baddeleyite-type HfO₂, Ta_Hf-La_Hf complex, charge -1, spin 1/2, about C1 symmetry, nucleus: Ta with 7 O at 1.98 to 2.25 Å, part of the defect and with the most spin
functional: r²SCAN on HSE06 geometries
atomic spin population (Voronoi partitioning): 0.633 electrons

4H-SiC [P6₃mc], Fᵢ-Ga_Si complex, 4H polytype, charge -1, spin 1/2, on the hexagonal site of Si, about C1 symmetry, nucleus: C with 3 Si at 1.83 to 1.89 Å, with the most spin
functional: r²SCAN on HSE06 geometries
remark: this charge is never the stable one
atomic spin population (Voronoi partitioning): 0.609 electrons